First-principles data

| Compound | Symmetry | Method | Optical dielectric constant (real part, 633 nm) | Imaginary part of the dielectric function at 633 nm |
|---|---|---|---|---|
| V5MnRu2 | I4/mmm | r2SCAN | 5.3 | 43 |
| tetragonal YIn2Sn | P4/mmm | r2SCAN | -13 | 27 |
| CaPdGa3 | I4mm | r2SCAN | -18 | 18 |
| Sr2CuAg3 | Fmmm | r2SCAN | -7.3 | 13 |
| La5P4O | I4 | r2SCAN+rVV10 | 8.2 | 6.7 |
| orthorhombic Pd6Au5Ge | Immm | r2SCAN | -8.4 | 18 |
| trigonal CuNb2Se4 | P3m1 | r2SCAN+rVV10 | 12 | 7.6 |
| tetragonal CaAl4 | I4/mmm | r2SCAN | 6.2 | 35 |
| orthorhombic MgRhSi2 | Cmcm | r2SCAN | 7.7 | 17 |
| orthorhombic Y4Ni3Ge | Pmm2 | r2SCAN | -4.4 | 18 |
| BaCa3Pd | I4mm | r2SCAN+rVV10 | -7.1 | 8.0 |
| tetragonal MnPd7Te2 | I4/mmm | r2SCAN | -6.1 | 25 |
| trigonal HfZr2C3 | P-3m1 | r2SCAN | 3.4 | 15 |
| tetragonal SrRu4Ge6 | I-42m | r2SCAN | 12 | 12 |
| orthorhombic La3Mg2Zn9 | Immm | r2SCAN | -7.7 | 23 |
| MgZr2As2 | P4/mbm | r2SCAN | 7.9 | 18 |
| Mg3AgGa2 | P4/mmm | r2SCAN | -21 | 8.2 |
| monoclinic CaMgPtGa | C2/m | r2SCAN | -7.9 | 12 |
| orthorhombic YRu2Al10 | Cmcm | r2SCAN | 10 | 35 |
| tetragonal ordered BaMg0.5Zn1.5Sn2 | P-4m2 | r2SCAN | 8.7 | 21 |
| tetragonal Ba2Pt4Zn3Ga | P-4m2 | r2SCAN | -8.9 | 16 |
| Zr2Sb | Pnma | r2SCAN | 2.2 | 18 |
| orthorhombic Zr2GaTe | Cmcm | r2SCAN+rVV10 | 5.2 | 14 |
| tetragonal ordered Zr0.5Ti1.5Fe | P4/mmm | r2SCAN | -0.94 | 26 |